{"compound": "Li2BaTe2", "space_group": "P-3m1", "method": "DFT-r2SCAN", "calculated least direct gap [eV]": 2.96}